TiN (Fm-3m), dissolved Na, rich limits set by the pure elements or spontaneous vacancies, ignoring other compounds
functional: optB86b-vdW on r²SCAN geometries
remark: not checked against measurements
Q_int (equilibrium, Ti-rich, from the most stable site): 8.29 eV
Q_int (equilibrium, N-rich, from the most stable site): 10.80 eV

Si₃Ti₅ (P6₃/mcm, hexagonal), Zn dissolved, element-rich limits at μi = μi(pure element) or where a vacancy formation energy reaches zero, other compounds neglected
functional: optB86b-vdW on r²SCAN geometries
remark: not checked against measurements
Q_int (equilibrium, Ti-rich, from the most stable site): 2.35 eV
Q_int (equilibrium, Si-rich, from the most stable site): 1.58 eV

CNb (Fm3̄m, cubic), W dissolved, element-rich limits at μi = μi(pure element) or where a vacancy formation energy reaches zero, other compounds neglected
functional: r2SCAN
remark: not checked against measurements; this route is in doubt
Q_int (equilibrium, Nb-rich, from the most stable site): 10.11 eV
Q_int (equilibrium, C-rich, from the most stable site): 10.17 eV

CoSi₂ (Fm3̄m, cubic), Mo dissolved, element-rich limits at μi = μi(pure element) or where a vacancy formation energy reaches zero, other compounds neglected
functional: optB86b-vdW on r²SCAN geometries
remark: not checked against measurements
Q_int (equilibrium, Co-rich, from the most stable site): 3.10 eV
Q_int (equilibrium, Si-rich, from the most stable site): 2.78 eV

CTi (Fm3̄m, cubic), Zn dissolved, element-rich limits at μi = μi(pure element) or where a vacancy formation energy reaches zero, other compounds neglected
functional: r2SCAN
remark: not checked against measurements
Q_int (equilibrium, Ti-rich, from the most stable site): 5.67 eV
Q_int (equilibrium, C-rich, from the most stable site): 4.87 eV

CTa (Fm3̄m, cubic), Li dissolved, element-rich limits at μi = μi(pure element) or where a vacancy formation energy reaches zero, other compounds neglected
functional: PBEsol on r²SCAN geometries
remark: not checked against measurements
Q_int (equilibrium, Ta-rich, from the most stable site): 5.49 eV
Q_int (equilibrium, C-rich, from the most stable site): 5.92 eV

Ti2N (P42/mnm), dissolved Cu, rich limits set by the pure elements or spontaneous vacancies, ignoring other compounds
functional: r2SCAN
remark: not checked against measurements
Q_int (equilibrium, Ti-rich, from the most stable site): 0.89 eV
Q_int (equilibrium, N-rich, from the most stable site): 2.63 eV

NTa₂ (P3̄1m, trigonal), Li dissolved, element-rich limits at μi = μi(pure element) or where a vacancy formation energy reaches zero, other compounds neglected
functional: PBEsol on r²SCAN geometries
remark: not checked against measurements
Q_int (equilibrium, Ta-rich, from the most stable site): 4.64 eV
Q_int (equilibrium, N-rich, from the most stable site): 6.23 eV

IrO2 (P42/mnm), dissolved Al, rich limits set by the pure elements or spontaneous vacancies, ignoring other compounds
functional: r2SCAN
remark: not checked against measurements
Q_int (equilibrium, Ir-rich, from the most stable site): 4.73 eV
Q_int (equilibrium, O-rich, from the most stable site): 7.59 eV

NiSi (Pnma, orthorhombic), Ag dissolved, element-rich limits at μi = μi(pure element) or where a vacancy formation energy reaches zero, other compounds neglected
functional: RPBE on r²SCAN geometries
remark: not checked against measurements
Q_int (equilibrium, Ni-rich, from the most stable site): 3.91 eV
Q_int (equilibrium, Si-rich, from the most stable site): 3.15 eV